Simulation summary

- rhombohedral Hf6N7Nb (space group R-3): r²SCAN V/N 11.5 Å³ per atom
- La8Sn4O3 (space group P4mm): r²SCAN compression modulus 61 GPa
- MnGeO4 (space group Cmmm): HSE calculated lowest direct bandgap 2.62 eV, calculated fundamental gap including spin–orbit effects 2.26 eV
- RuIr2ZnGa2Ge2 (space group Pnna): HSE mean free path above which phonons carry half of the heat at 300 K (Boltzmann transport, HSE06) 28.5 nm, average lattice thermal conductivity without isotope scattering at 300 K from the Boltzmann transport equation using HSE06 1.98 W/(m K), 4-phonon scattering normalised by total scattering for heat-transporting modes at 300 K (phonon Boltzmann equation, HSE06 hybrid DFT) 7.7 %
- tetragonal Ga2Sb4SiZn (space group I-42m): HSE06+D3 V/N 27.0 Å³ per atom
- triclinic Sr2RuC18H18Br6 (space group P-1): r2SCAN+rVV10 V/N 12.1 Å³ per atom
- cubic In4MgPd3 (space group Im-3m): r2SCAN+rVV10 V/N 18.0 Å³ per atom
- Zr5Zn4 (space group I4/mmm): r2SCAN, from the Fermi surface average plasma frequency ω_p 2.41 eV
- orthorhombic CrFKO4Zn (space group Pna21): Slack's formula on r2SCAN's elastic constants Slack-model lattice thermal conductivity κ_L at 300 K 0.9 W/(m K)
- orthorhombic La2Nb3O9 (space group Imma): GGA-PBEsol magnetization M 0.00 μB per atom
- Si2TeS (space group P21), temperature: 900, bands: hse06, carriers: holes, doping: 19: strained cells' stresses (r2SCAN+rVV10) longitudinal elastic modulus (AMSET input) 52 GPa
- Zn19Ta14Te18S4 (space group P-4m2), wavelength: 555, thickness: 200: r²SCAN lowest of the three principal plasma energies 0.01 eV, plasma frequency anisotropy ω_p,mid/ω_p,max along the principal axes 1, R at 555 nm 28 %, plasmonic figure of merit −ε′/ε″ at 555 nm 0.00, color coordinate L* 60, a* 0.00
- tetragonal PS2Sc4Si (space group I4/mmm): r²SCAN r2SCAN electron-phonon resistivity at 300 K in the lowest-resistivity direction 17.33 micro-ohm cm, ratio of the largest to the smallest principal resistivity calculated with r2SCAN 1.15, Ziman resistivity ρ_e-ph at T = 77 K (r²SCAN) 1.69 micro-ohm cm, r2SCAN phonon-limited TCR at 300 K 0.402 % per K, Drude relaxation time at 300 K (r2SCAN) 17.9 fs, r2SCAN plasma frequency 3.80 eV
- rhombohedral LaPt2Sr7 (space group R-3m): r²SCAN V/N 45.6 Å³ per atom
- tetragonal Ga2MgN4Si (space group I-42m), temperature: 300: HSE HSE06 lattice thermal conductivity κ_lat in the c direction at 300 K from the phonon Boltzmann equation 82.01 W/(m K)
- BiCl3 (space group R-3c), gap: G0W0, wavelength: 248, period: 100, width: 30, height: 150: r2SCAN with the gap of G₀W₀@r2SCAN, with independent particles n_film(248 nm) 2.89, film extinction coefficient at 248 nm 0.71
- CaNd2NS2 (space group P-3m1): r2SCAN, from the optical spectrum free-carrier plasma frequency ω_p 3.38 eV
- yttrium aluminum garnet (YAG), (100)-oriented surface: r²SCAN surface energy γ 1.83 J m-2
- orthorhombic InPS2Zn2 (space group Pca21): r2SCAN+rVV10 formation energy per atom -0.73 eV atom⁻¹
- chalcopyrite ZnSiAs2 (space group I-42d): DD-r2SCANH with spin-orbit coupling calculated band gap E_g 1.75 eV; vs experiment: band gap = 1.75 eV
- zinc blende beryllium selenide, temperature: 500: r2SCAN+rVV10 lattice thermal conductivity κ_L in the c direction at 500 K from the phonon BTE with the r2SCAN functional 65.19 W/(m K)
- Cu12Al17 (space group I-43m): r²SCAN current spin polarisation (positive for majority spin) 0.00 %, lowest plasma frequency ω_p along any direction 5.46 eV, highest Drude plasma frequency along any direction 5.46 eV, ρλ product 12.9 10⁻¹⁶ Ω m², ρ_0λ along the optimal transport axis 12.9 10⁻¹⁶ Ω m², highest ρλ among the transport axes 12.9 10⁻¹⁶ Ω m²
- trigonal B2Mg3O2 (space group P-3m1): rev-vdW-DF2 formation energy per atom -1.70 eV atom⁻¹
- hexagonal Cr3N (space group P6322): GGA-PBEsol V/N 9.9 Å³ per atom